WMoAl10 (space group P312), neutral Al vacancy (site 1 of 5), 36-atom cell by PBEsol (remark: doubtful: the average over energy may be far from the value at the Fermi level itself, and can even change the other way) => density of states within about 0.4 eV of the Fermi level 0.330 states/eV per atom
La2Ag3GaAl4 (space group P-4m2) by r²SCAN => density of states within about 0.4 eV of the Fermi level 0.448 states/eV per atom
yttrium aluminum sulfide Y3Al2S6 (space group C2/m) by LDA => density of states within about 0.4 eV of the Fermi level 0.498 states/eV per atom
intermetallic Pt7Ag5 (space group Pmm2), neutral Pt-site vacancy (VPt) (site 2 of 5), 36-atom cell by r²SCAN => density of states within about 0.4 eV of the Fermi level 0.660 states/eV per atom
intermetallic YSc7 (space group Fm-3m), neutral Sc-site vacancy (VSc) (next to 10 Sc and 2 Y), 32-atom cell by PBEsol => density of states within about 0.4 eV of the Fermi level 1.801 states/eV per atom
vanadium phosphide V2P (space group Pnma) by PBEsol => density of states within about 0.4 eV of the Fermi level 0.809 states/eV per atom
intermetallic Sr2Pt3PdAl4 (space group P-4m2), neutral Al-site vacancy (VAl) (site 1 of 3), 30-atom cell by PBEsol => density of states within about 0.4 eV of the Fermi level 0.480 states/eV per atom
zirconium titanium tin silicide Zr3Ti3Sn2Si (space group P-62m) by r2SCAN+D3(BJ)-ATM => density of states within about 0.4 eV of the Fermi level 0.556 states/eV per atom
intermetallic Hf3CuGa3 (space group C2/m), Ta substitutional on Hf (TaHf) (9-fold site), 8.33% Ta by HSE06 => density of states within about 0.4 eV of the Fermi level 0.418 states/eV per atom
intermetallic Ta6FeGa2 (space group P-62m) by AM05 => density of states within about 0.4 eV of the Fermi level 0.632 states/eV per atom
Hf2CSi (space group P6_3/mmc), neutral Hf self-interstitial (Hf_i), 32-atom cell by r²SCAN => density of states within about 0.4 eV of the Fermi level 0.366 states/eV per atom
intermetallic Co5Pt3Ni6 (space group P3m1) by N12 => density of states within about 0.4 eV of the Fermi level 1.351 states/eV per atom, spin polarisation near the Fermi level -65.32 %, largest spin moment on one atom 1.751 μB
calcium molybdenum sulfide CaMo6S8 (space group R-3), I substitutional on S (IS) (next to 1 Ca and 3 Mo), 12.5% I by vdW-DF-cx => density of states within about 0.4 eV of the Fermi level 0.422 states/eV per atom
MoAl5 (space group P6322) by r²SCAN => density of states within about 0.4 eV of the Fermi level 0.183 states/eV per atom
intermetallic La2Rh2Au (space group P4/mbm), neutral antisite La on the Au sublattice (LaAu), 30-atom cell by PBEsol => density of states within about 0.4 eV of the Fermi level 0.615 states/eV per atom
intermetallic PdCu2In (space group P4/mmm), Co substitutional on Cu (CoCu), 1 in 16 by PBEsol => density of states within about 0.4 eV of the Fermi level 0.396 states/eV per atom, spin polarisation near the Fermi level -7.75 %, net spin moment of the cell 0.602 μB, largest spin moment on one atom 0.706 μB
iridium bismuth oxide IrBi2O6 (space group Pc) by TASK => density of states within about 0.4 eV of the Fermi level 0.482 states/eV per atom
Au3F8 (space group P21/c) by optB88-vdW => density of states within about 0.4 eV of the Fermi level 0.265 states/eV per atom
lanthanum iridium oxide La4IrO7 (space group C2/m), Ba substitutional on La (BaLa) (8-fold site), 1 in 12 by HSE06 (remark: doubtful: the k-points may have missed a band edge, or a crossing of bands) => density of states within about 0.4 eV of the Fermi level 0.096 states/eV per atom
lanthanum ruthenium gallium boride LaRu2Ga2B (space group P4/mmm), neutral antisite Ga on the B sublattice (GaB), 24-atom cell by r²SCAN => density of states within about 0.4 eV of the Fermi level 0.302 states/eV per atom
ordered MoVS2.5Se1.5 (space group P1), Sc substitutional on Mo (Sc_Mo) (next to 3 S and 3 Se), 1 in 4 by rVV10 => density of states within about 0.4 eV of the Fermi level 0.629 states/eV per atom, spin polarisation near the Fermi level 2.71 %, net spin moment of the cell 0.533 μB, largest spin moment on one atom 0.150 μB
La2RhAu3Zn4 (space group P-4m2), neutral Au vacancy (5-fold site), 30-atom cell by PBEsol => density of states within about 0.4 eV of the Fermi level 0.599 states/eV per atom
intermetallic LaAg3Zn2 (space group P6/mmm), neutral antisite La on the Ag sublattice (LaAg), 36-atom cell by r2SCAN+SOC => density of states within about 0.4 eV of the Fermi level 0.504 states/eV per atom
cobalt zirconium silicide Co2ZrSi2 (space group I4/mmm), Bi substitutional on Zr (BiZr), 1 in 5 by optB88-vdW => density of states within about 0.4 eV of the Fermi level 0.607 states/eV per atom
α-TiAu, Cd substitutional on Ti (CdTi), 1 in 16 by HSE06 => density of states within about 0.4 eV of the Fermi level 0.452 states/eV per atom
tungsten germanide WGe2 (space group P6_222) by PBEsol => density of states within about 0.4 eV of the Fermi level 0.311 states/eV per atom, shear modulus (Hill average) 107.0 GPa, Young's modulus (Hill average) 270.7 GPa, elastic constant C11 321.3 GPa, elastic constant C12 90.04 GPa, elastic constant C13 136.8 GPa
intermetallic Ta2Pd (space group Fmmm), neutral Ta-site vacancy (VTa), 27-atom cell by r2SCAN-L => density of states within about 0.4 eV of the Fermi level 0.783 states/eV per atom
La5CuBi3 (space group P63/mcm), Gd substituting for La (8-fold site), 1 in 20 by PBEsol => density of states within about 0.4 eV of the Fermi level 1.104 states/eV per atom, spin polarisation near the Fermi level -5.70 %, net spin moment of the cell 7.365 μB, largest spin moment on one atom 7.303 μB
L10 NiPt, Al substitutional on Ni (AlNi), 1 in 16 by PBEsol => density of states within about 0.4 eV of the Fermi level 1.438 states/eV per atom, spin polarisation near the Fermi level -31.98 %, net spin moment of the cell 14.32 μB, largest spin moment on one atom 0.683 μB
Cu3Au-type PtCu3 by r2SCAN-L => density of states within about 0.4 eV of the Fermi level 0.486 states/eV per atom
intermetallic SrMgPd2Ga (space group I-4m2), neutral antisite Pd on the Ga sublattice (PdGa), 25-atom cell by HSE06 => density of states within about 0.4 eV of the Fermi level 0.351 states/eV per atom
intermetallic Pd9CuIn2 (space group P4/mmm), neutral antisite Cu on the In sublattice (CuIn), 24-atom cell by optB88-vdW => density of states within about 0.4 eV of the Fermi level 0.896 states/eV per atom